Computed values

Task: estimate the LDA result for fluorite-type platinum dialuminide [Fm-3m].
Answer: average DOS within approximately ±0.2 eV of the Fermi level 0.390 states/eV per atom and average electron speed at the Fermi level 9.971 10⁵ m/s